First-principles data

At the TM level, NiPdF10 in P-1 shows a density of states within about 0.4 eV of the Fermi energy of 0.724 states/eV per atom, a degree of spin polarisation around E_F of -53.71 % and a maximum site-projected spin moment of 1.237 Bohr magnetons.
At the r2SCAN meta-GGA level, Rb2AcYSe4 in P2/m shows a lattice constant a of 7.662 angstrom, a unit-cell edge length b of 4.415 angstrom and a length of lattice vector c of 8.372 angstrom.
At the GGA-PBEsol level, K at the Ra position in RaHfO3 in Pm-3m (1/8 substitution) shows a ΔE_sub of 4.0 eV.
At the GGA-PBEsol level, the (10-11) surface of Rh4NiSi2 in R-3m (10.3 Å film) shows a work function Φ of 4.6 eV.
At the HSE06 hybrid DFT level, Mg2AgGaS4 in I-42m shows a calculated direct band gap of 3.363 eV.
At the HSE06 hybrid DFT level, Mg3La4Ge in P4/mmm shows a density of states within about 0.2 eV of the Fermi energy of 0.732 states/eV per atom.
According to HSE06 hybrid DFT, Cd at the Ag position in silver chromium thiophosphate (AgCrP2S6) in P2/c (1/4 substitution) (remark: not the ground state; doubtful: it includes the strain energy of another functional's geometry) has a ΔE_sub of -0.1 eV.
At the r2SCAN meta-GGA level, a (100) slab of Fe3Pt4Ni2 in C2/m (film 7.8 angstroms in thickness) shows a ⟨d_NN⟩ of 2.507 angstrom, a slab thickness between the outermost nuclei of 6.456 angstrom and a shortest interatomic contact of 2.407 angstrom.
According to rev-vdW-DF2, La2TiIr3Si4 in P-4m2 has a density of states within about 0.4 eV of the Fermi energy of 0.653 states/eV per atom.
According to GGA-PBEsol, a (11-20) slab of MgCdSSe in P3m1 (film 8.3 angstroms in thickness) has a calculated band gap of 2.3 eV.
At the HISS level, a (11-20) slab of Ir2InO6 in P-31m (film 5.1 angstroms in thickness) shows a maximum site-projected spin moment of 0.680 Bohr magnetons.
According to r2SCAN meta-GGA, CdZn2STe2 in I-4m2 has a lattice constant a of 4.252 angstrom and a length of lattice vector c of 18.12 angstrom.
At the PET-OMat-S (machine-learned potential) level, Ti2NbCo in P4/mmm (remark: without LO-TO splitting) shows a highest Γ-point phonon frequency of 268 1/cm.
According to GGA-PBEsol, a neutral Pt vacancy in a sheet of MnPt3O8 (36-atom simulation cell) (remark: not the ground state) has an E_vac − E_VBM of 7.2 eV.
According to HSE06+D3, an atomically thin sheet of InSbSe in Pm (1 monolayer) has a calculated direct band gap of 2.316 eV.
According to r2SCAN meta-GGA, V4Cr3 in Cm has a lattice constant a of 9.247 angstrom, a unit-cell edge length b of 2.895 angstrom, a length of lattice vector c of 6.509 angstrom, a crystal density of 6.923 g/cm3, a ⟨d_NN⟩ of 2.478 angstrom and a lattice parameter β (conventional cell) of 97.98 °.
At the r²SCAN+D3(BJ) level, an atomically thin sheet of ZrTiSnS6 in R3 (1 monolayer) (remark: doubtful) shows a cleaving energy of 0.3 J/m^2.
According to MS0, a (001) slab of Tl2WCl4Br2 in C2/m (film 11.4 angstroms in thickness) has a work function Φ of 4.5 eV.
According to GGA-PBEsol, Bi substituting for Sn (site 2 of 3) in La2PdCu3Sn4 in C222 (1 in 12) has a ΔE_sub of 0.4 eV.
According to BEEF-vdW, Ca3In3Sn2 in Cmcm has a density of states within about 0.4 eV of the Fermi energy of 0.519 states/eV per atom.
At the HSEsol level, a film, in (001) orientation, of strontium sulphide (SrS) (about 15 Å thick, with zinc in place of the outermost strontium) shows an electron affinity of 6.0 eV.
At the r²SCAN+D3(BJ) level, a (100) slab of Ruddlesden–Popper NaLaTiO4 (film 5.6 angstroms in thickness) shows an electron affinity of 1.9 eV.
According to GGA-PBEsol, Ag substituting for Rh in IrRhZnAl in F-43m (1 in 8) (remark: doubtful) has a ΔE_sub of 1.2 eV.
According to HSE06 hybrid DFT, Co at the Ni position in MoPtNi4 in F-43m (1/16 substitution) has a ΔE_sub of 0.6 eV.
According to HSE06 hybrid DFT, Pd5Ni in R32 has a calculated band gap of 0.0 eV.
According to DFT-LDA, ordered CoSi0.75Ge0.25 in Cm (remark: doubtful: it includes the strain energy of another functional's geometry) has a formation energy from the elements of -0.5 eV/atom.
At the HSE06 hybrid DFT level, a (010) slab of silver aluminium telluride (AgAlTe2) in Pmn21 (film 8.8 angstroms in thickness) shows a surface energy γ of 0.1 J/m^2.
At the TASK level, SrBe2PAs in I4mm shows a calculated direct band gap of 1.743 eV.
According to BLYP, a (100) slab of aluminium antimonide (AlSb) in P42/mnm (film 15.0 angstroms in thickness) has a calculated band gap of 0.4 eV. Experiment gives bulk AlSb (sphalerite, F-43m) a band gap of 1.6 eV (298 K).
According to MS-B86bl, Ta4Ir4Al7Pb in I4/mmm (intermediate pair) has a density of states within about 0.4 eV of the Fermi energy of 0.356 states/eV per atom.
At the optB88-vdW level, Bi substituting for Sn (site 2 of 3) in La2IrSn8 in Cmmm (1 in 24) shows a density of states within about 0.4 eV of the Fermi energy of 0.469 states/eV per atom.
At the PET-OMat-S (machine-learned potential) level, a (110) slab of Ir4Zn5 in I4/mmm (film 5.6 angstroms in thickness) shows a surface energy γ of 2.0 J/m^2.